Simulation summary

HfAsO4F (space group C2/m)
functional: SevenNet-0 (machine-learned potential)
remark: without LO-TO splitting
highest Γ-point phonon frequency: 912 1/cm

Zr2V2B3 (space group C2/m)
functional: PET-OMAD-S (machine-learned potential)
remark: without LO-TO splitting
highest Γ-point phonon frequency: 616 1/cm

C12H20CoN2O12 (space group C2/m), at 1.5 GPa
functional: rVV10
remark: without LO-TO splitting
highest Γ-point phonon frequency: 3351 1/cm

B4AlP3As2 (space group Imm2)
functional: GGA-PBEsol
remark: without LO-TO splitting
highest Γ-point phonon frequency: 751 1/cm

C14H30Cl2N4O8 (space group P1), at 1 GPa
functional: rVV10
remark: without LO-TO splitting
highest Γ-point phonon frequency: 3362 1/cm

CuSnCl3 (space group Pm)
functional: r²SCAN
remark: without LO-TO splitting
highest Γ-point phonon frequency: 274 1/cm

BaSrZr2O6 (space group Pmm2)
functional: SevenNet-l3i5+D3(BJ) (machine-learned potential)
remark: without LO-TO splitting
highest Γ-point phonon frequency: 744 1/cm

Zr2CoPtCu2Al2 (space group P-4m2)
functional: GGA-PBEsol
remark: without LO-TO splitting
highest Γ-point phonon frequency: 294 1/cm